CoRh2SeS3 [R-3m] was studied in HSE03 (remark: doubtful: it includes the strain energy of another functional's geometry), where its energy of mixing from CoRh2S4 and CoRh2Se4 in the Fd-3m structure equals 5.991 meV/atom.